Calculated properties

| Compound | Case | Method | Remark | Result |
|---|---|---|---|---|
| Ga-substituted Al0.67Sc0.33N in the layered hexagonal phase, kept flat, with Ga at 8.33% cation-site occupancy | epitaxial constraint: wurtzite-phase (0001), biaxial strain 0%, single quasirandom configuration, Al28Sc16Ga4N48 | r2SCAN+rVV10 | - | mean Bader charge of Al 2.52 e; mean Bader charge of Sc 1.86 e; mean Bader charge of Ga 1.68 e; mean Bader charge of N -2.23 e |
| polar orthorhombic (Pca21) HfO2 with Al on 6.25% of the cation sites and compensating vacancies on 1.56% of the O sites | lattice-matched to the polar phase's (111) plane under -1% biaxial strain, own minimum-energy orientation, cation disorder from a single Hf30Al2O63 SQS | r2SCAN+rVV10 | - | mean Bader charge of Al 2.60 e; mean Bader charge of Hf 2.73 e; mean Bader charge of O -1.38 e |
| wurtzite-type AlN with magnesium substituted on 25% and tantalum on 12.5% of the cation sites | (0001) layer biaxially strained by +3%, one Al30Mg12Ta6N48 quasirandom cell, no configurational averaging | r2SCAN+rVV10 | - | mean Bader charge of Al 2.49 e; mean Bader charge of Ta 2.52 e; mean Bader charge of Mg 1.70 e; mean Bader charge of N -2.30 e |
| P21/c monoclinic phase of ZrO2 with Al dopants on 12.5% of cation sites and Mo co-dopants on 6.25% | unstressed, disorder represented by a single Zr26Al4Mo2O64 quasirandom cell | r2SCAN+rVV10 | the monoclinic phase is strongly distorted | mean Bader charge of Al 2.59 e; mean Bader charge of Zr 2.68 e; mean Bader charge of Mo 2.84 e; mean Bader charge of O -1.34 e |
| wurtzite-type AlN with zinc substituted on 4.17% and hafnium on 4.17% of the cation sites | unstressed, disorder represented by a single Al44Zn2Hf2N48 quasirandom cell | r2SCAN+rVV10 | - | mean Bader charge of Al 2.50 e; mean Bader charge of Zn 1.09 e; mean Bader charge of Hf 2.34 e; mean Bader charge of N -2.43 e |
| B-doped wurtzite Al0.67Sc0.33N with B on 16.7% of cation sites | (0001) layer biaxially strained by +2%, one Al24Sc16B8N48 quasirandom cell, no configurational averaging | r2SCAN+rVV10 | - | mean Bader charge of Al 2.49 e; mean Bader charge of Sc 1.90 e; mean Bader charge of B 2.25 e; mean Bader charge of N -2.26 e |
| wurtzite AlN with Er on 4.17% of the cation sites | stress-free, one quasi-random Al46Er2N48 cell | r2SCAN+rVV10 | - | mean Bader charge of Al 2.50 e; mean Bader charge of Er 1.90 e; mean Bader charge of N -2.47 e |
| wurtzite AlN with Zn on 12.5% of the cation sites and Si on 12.5% of the cation sites | stress-free, one quasi-random Al36Zn6Si6N48 cell | r2SCAN+rVV10 | - | mean Bader charge of Al 2.50 e; mean Bader charge of Si 3.15 e; mean Bader charge of Zn 1.11 e; mean Bader charge of N -2.41 e |